According to r²SCAN+D3(BJ)-ATM, Cu₅Ga (No. 65) (ε_biax = +1% in the (001) plane) has a N(E) within ~0.2 eV of EF of 0.308 states/eV per atom, a strain energy Es of 1.160 meV per atom and an average in-plane normal stress (+ tensile, − compressive) of 1.390 GPa.
According to GGA-PBEsol, In₂Al₃N₅ (No. 166) (under uniaxial strain of +2% in the [11-20] direction) has a strain energy Es of 4.188 meV per atom and a σ (uniaxial, tension positive) of 6.740 GPa.
According to r²SCAN, Sc2ZrIn (P4/mmm) has a unit cell dimension a of 3.343 angstrom, a lattice parameter c of 8.282 angstrom, a calculated density of 5.308 g cm⁻³, a mean nearest-neighbor separation of 3.122 angstrom, a shortest bond length from Sc to its first coordination sphere of 3.101 angstrom and a longest Sc bond length in the first coordination shell of 3.343 angstrom.
At the rev-vdW-DF2 level, RbKPtF₆ (No. 149) shows a calculated minimum direct band gap of 2.849 eV.
At the HSE level, GaBNP (No. 26) shows a V/N of 11.7 Å³ per atom.
According to PET-OMAD-S (machine-learned potential), Cs2AgAuTiS4 (C222) (at 1 GPa) has a V/N of 25.5 Å³ per atom.
According to GGA-PBEsol, Rb₂Li₂TeSe (No. 74) has a calculated Eg of 2.24 eV.
At the PET-MAD-S 1.6 (machine-learned potential) level, In₂Ga₃Al₂Sb₇ (No. 160) shows a G_VRH of 24.76 GPa, a polycrystalline Young's modulus (Hill) of 63.14 GPa, a C11 of 84.08 GPa, a C12 of 29.46 GPa, a C13 of 25.18 GPa and a C33 of 93.52 GPa.
At the PET-OMat-S (machine-learned potential) level, V6WSi (Pm-3) shows a longitudinal wave speed cL in a polycrystal of 6.213 km/s, a speed of sound (shear waves, polycrystal) of 3.096 km/s and an elastic-constant Debye temperature TD of 432.5 K.
According to GGA-PBEsol, LaAu₄Ag₂ (No. 139) has a N(E) within ~0.2 eV of EF of 0.537 states/eV per atom, a G_VRH of 28.35 GPa, a polycrystalline Young's modulus (Hill) of 78.79 GPa, a C11 of 153.1 GPa, a C12 of 110.1 GPa and a C13 of 87.33 GPa.
According to PET-OMAD-S (machine-learned potential), CaCd₂In (No. 225) has a bulk modulus B0 of 43 GPa.
At the r²SCAN level, HgAlSI (P3m1) shows a V/N of 30.4 Å³ per atom.
At the GGA-PBEsol level, rock-salt YN (Fm-3m) (+0.5% biaxial strain in the (001) plane) shows a lowest zone-center optical phonon frequency (negative if imaginary) of 169.5 1/cm.
According to MACE-MPA-0 (machine-learned potential), InGaSe₂ (No. 15) has a V/N of 28.3 Å³ per atom.
According to PET-OMAD-S (machine-learned potential), TaIrRhAl (I-4m2) has a bulk modulus B0 of 244 GPa.
At the HSE level, Mg2ScAl3O8 (Cm) (remark: without LO-TO splitting) shows a highest-frequency Γ mode without LO–TO splitting of 793 1/cm.
According to r²SCAN, MgCd₄S₂Se₃ (No. 44) has a unit cell dimension a of 4.238 angstrom, a b-axis lattice constant of 4.247 angstrom, a lattice parameter c of 29.84 angstrom, a calculated density of 4.793 g cm⁻³ and a mean nearest-neighbor separation of 2.569 angstrom.
According to SevenNet-l3i5 (machine-learned potential), LaBiO₄ (No. 88) (remark: doubtful: the cell is unstable against strain in DFT) has a C11 of 156.1 GPa, a C12 of 97.67 GPa, a C13 of 52.54 GPa, a C33 of 131.9 GPa and a C44 of 14.96 GPa.
According to GGA-PBEsol, CaHfN₂ (No. 166) (remark: without LO-TO splitting) has a highest-frequency Γ mode without LO–TO splitting of 619 1/cm.
At the SG4 level, FrGaO₂ (No. 122) (ε_biax = -1.2% in the (001) plane) shows an average high-frequency dielectric constant of 3.835, a long-wavelength refractive index n∞ averaged over polarisation directions of 1.958 and an extraordinary minus ordinary refractive index of -0.007.
At the r²SCAN+SOC level, HfMo₂TiN₂ (No. 6) shows a N(E) within ~0.2 eV of EF of 0.431 states/eV per atom.
According to PET-MAD-S 1.6 (machine-learned potential), LiCu2BiS4 (I-42m) has a C44 of 19.25 GPa, a maximum zone-centre vibrational frequency of the computational cell of 386.1 1/cm, a mixing energy relative to Cu₃BiS₄ and Li₃BiS₄ in the I-42m structure of -3.504 meV per atom, a Poisson's ratio (Voigt–Reuss–Hill average) of 0.351, a longitudinal wave speed cL in a polycrystal of 4.053 km/s and a speed of sound (shear waves, polycrystal) of 1.943 km/s.
At the HSE06+BSE level, Ba2SeH2 (I4/mmm) shows a BSE refractive index at 589 nm of 2.503.
At the DFT-LDA level, CaCo₂SiSb (No. 107) (remark: doubtful: it includes the strain energy of another functional's geometry) shows a formation enthalpy of -0.57 eV per atom.